Calculated properties

wurtzite AlN with Mg on 16.7% of the cation sites and Si on 16.7% of the cation sites, (0001) film at +1% biaxial strain, one quasi-random Al32Mg8Si8N48 cell, single domain; GGA-PBEsol (remark: the same calculation in r2SCAN+rVV10 missed its lab check); d33,f along the film normal 5.85 pm/V
otherwise clean Si(001)-2×1, calculated in a cell of four dimers, reaction Cl* + H* → HCl(g) (recombinative desorption) at neighbouring atoms of two dimers in one row (Si-Cl and Si-H), 1.18 nm² simulation cell; rev-vdW-DF2//r²SCAN+rVV10 (remark: r2SCAN+rVV10 missed its lab check on barriers; no saddle was found); energy barrier 2.35 eV
melt-quenched amorphous InGaZnO4 (quench rate 270 K/ps), Zn atom (bonded to 4 O; to 5 O without the defect; 2.67 Å from the defect) at an O vacancy (charge +2; the missing O was bonded to 2 In and 2 Zn; nearest metals In at 2.2 Å, In at 2.4 Å, Zn at 2.7 Å, Zn at 2.9 Å and Zn at 3.1 Å); r²SCAN (remark: not checked against measurements; a learned potential made the glass; without the cell's charged background, about 0.2 eV higher per unit of positive charge; with the core hole its sign may differ); initial-state Zn 1s binding energy relative to the average for zinc in the defect-free film -0.09 eV; initial-state Zn 1s core-level binding energy shift relative to the same atom in the defect-free structure 0.39 eV
amorphous Si3N4 with 4.3 NH2 and 4.3 NH per nm², WF6 adsorbed on a full inhibitor layer of acetic acid (bound by AcOH + NH2* → C2H3O2* + NH3; 4.3 per nm²), 1.16 nm² cell; transition-state theory on HSE06-D3(BJ)//r²SCAN+rVV10 (remark: not checked against measurements; one patch of a glass that a learned potential made; the slab has a lower form; with estimated vibrations); Arrhenius E_des for intact molecular desorption at 400 °C 0.36 eV; log10 of the first-order rate constant for molecular desorption in s⁻¹ at 250 °C 12.0; log10 of the first-order rate constant for molecular desorption in s⁻¹ at 400 °C 12.8